DFT results

crystal & space group & method & remark & result \\
\hline
Mg$_3$IrO$_6$ & R-3, no. 148 & r2SCAN & - & percent change in lattice parameter a per 1% change in volume 0.30; relative change in cell parameter c (%) for a relative volume change of 1% 0.40 \\
vysotskite (palladium(II) sulfide) & - & r2SCAN & - & percent change in lattice parameter a per 1% change in volume 0.35; relative change in cell parameter c (%) for a relative volume change of 1% 0.29 \\
ordered Mg$_{0.5}$Zn$_{0.5}$S & P-4m2, no. 115 & r2SCAN & - & percent change in lattice parameter a per 1% change in volume 0.35; relative change in cell parameter c (%) for a relative volume change of 1% 0.31 \\
ScCuSi & P-62m, no. 189 & r2SCAN & - & percent change in lattice parameter a per 1% change in volume 0.36; relative change in cell parameter c (%) for a relative volume change of 1% 0.27 \\
Mo$_5$B$_2$P & I4/mcm, no. 140 & r2SCAN & - & percent change in lattice parameter a per 1% change in volume 0.30; relative change in cell parameter c (%) for a relative volume change of 1% 0.41 \\
CoNb$_4$S$_8$ & P6$_3$/mmc, no. 194 & r2SCAN & - & percent change in lattice parameter a per 1% change in volume 0.22; relative change in cell parameter c (%) for a relative volume change of 1% 0.56 \\
HfRuP & P-62m & r2SCAN & - & percent change in lattice parameter a per 1% change in volume 0.33; relative change in cell parameter c (%) for a relative volume change of 1% 0.34 \\
HfV$_2$Ga$_4$ & I4/mmm, no. 139 & r2SCAN & - & percent change in lattice parameter a per 1% change in volume 0.30; relative change in cell parameter c (%) for a relative volume change of 1% 0.41 \\
Ti$_2$VC$_2$ & C2/m, no. 12 & r2SCAN & - & percent change in lattice parameter a per 1% change in volume 0.34; percent change in lattice parameter b per 1% change in volume 0.31; relative change in cell parameter c (%) for a relative volume change of 1% 0.37 \\
ScSbS$_3$ & P2$_1$/m, no. 11 & r2SCAN+rVV10 & - & percent change in lattice parameter a per 1% change in volume 0.14; percent change in lattice parameter b per 1% change in volume 0.14; relative change in cell parameter c (%) for a relative volume change of 1% 0.72 \\
YbCdSn & P-62m, no. 189 & r2SCAN & - & percent change in lattice parameter a per 1% change in volume 0.36; relative change in cell parameter c (%) for a relative volume change of 1% 0.28 \\
Sc$_2$CO & R-3m, no. 166 & r2SCAN & - & percent change in lattice parameter a per 1% change in volume 0.33; relative change in cell parameter c (%) for a relative volume change of 1% 0.35 \\
strontium cobalt tungstate & P-1, no. 2 & r2SCAN+U & - & percent change in lattice parameter a per 1% change in volume 0.40; percent change in lattice parameter b per 1% change in volume 0.28; relative change in cell parameter c (%) for a relative volume change of 1% 0.39 \\
ordered Mg$_{0.4}$Cd$_{0.6}$Te$_{0.2}$S$_{0.8}$ & I-4m2, no. 119 & r2SCAN+rVV10 & - & percent change in lattice parameter a per 1% change in volume 0.23; relative change in cell parameter c (%) for a relative volume change of 1% 0.53 \\
SrV$_6$O$_{11}$ & Cmcm, no. 63 & r2SCAN+U & In frozen waves, with the same functional and other k-points, the mode nearest to the one at 644i cm⁻¹ lies at 509i, so that frequency is doubtful; In frozen waves, with the same functional and other k-points, the mode nearest to the one at 613i cm⁻¹ lies at 509i, so that frequency is doubtful; In frozen waves, with the same functional and other k-points, the mode nearest to the one at 311i cm⁻¹ lies at 245i, so that frequency is doubtful; In frozen waves, with the same functional and other k-points, the mode nearest to the one at 309i cm⁻¹ lies at 245i, so that frequency is doubtful & percent change in lattice parameter a per 1% change in volume 0.27; percent change in lattice parameter b per 1% change in volume 0.33; relative change in cell parameter c (%) for a relative volume change of 1% 0.40 \\
manganese tetraborate & Cmcm, no. 63 & r2SCAN+U & - & percent change in lattice parameter a per 1% change in volume 0.27; percent change in lattice parameter b per 1% change in volume 0.37; relative change in cell parameter c (%) for a relative volume change of 1% 0.35 \\
Magnéli phase Ti$_7$O$_{13}$ & - & r2SCAN+U & - & percent change in lattice parameter a per 1% change in volume 0.36; percent change in lattice parameter b per 1% change in volume 0.37; relative change in cell parameter c (%) for a relative volume change of 1% 0.33 \\
Nb2CP & P63/mmc & r2SCAN & - & percent change in lattice parameter a per 1% change in volume 0.38; relative change in cell parameter c (%) for a relative volume change of 1% 0.25 \\
BaZn(SeO3)2 & P21/c & r2SCAN & - & percent change in lattice parameter a per 1% change in volume 0.16; percent change in lattice parameter b per 1% change in volume 0.56; relative change in cell parameter c (%) for a relative volume change of 1% 0.17 \\
La2MoO6 & I-42m & r2SCAN & - & percent change in lattice parameter a per 1% change in volume 0.42; relative change in cell parameter c (%) for a relative volume change of 1% 0.16 \\
Sc$_5$Sb$_3$S & P6$_3$/mcm, no. 193 & r2SCAN & - & percent change in lattice parameter a per 1% change in volume 0.27; relative change in cell parameter c (%) for a relative volume change of 1% 0.46 \\
La2NiRuO6 & P21/c & r2SCAN+U & - & percent change in lattice parameter a per 1% change in volume 0.16; percent change in lattice parameter b per 1% change in volume 0.56; relative change in cell parameter c (%) for a relative volume change of 1% 0.19 \\
WC-type NbN & P-6m2 & r2SCAN & - & percent change in lattice parameter a per 1% change in volume 0.36; relative change in cell parameter c (%) for a relative volume change of 1% 0.29 \\
CaV3O7 & Pnma & r2SCAN+U & - & percent change in lattice parameter a per 1% change in volume 0.86; percent change in lattice parameter b per 1% change in volume -0.02; relative change in cell parameter c (%) for a relative volume change of 1% 0.16 \\